Simulation summary

Calculations on interstitial scandium (Sc_i) diffusion in cubic tungsten nitride (WN) (Pm-3m) with DFT (r2SCAN) (remark: a structure wasn't relaxed in its final electronic state) yield a Bader charge of Sc (at the transition state) of 1.69 e, a magnetic moment of Sc (at the transition state) of 0 μB, a relaxation volume (at the transition state) of 17.8 Å³ and a shortest Sc-N distance (at the transition state) of 1.88 Å.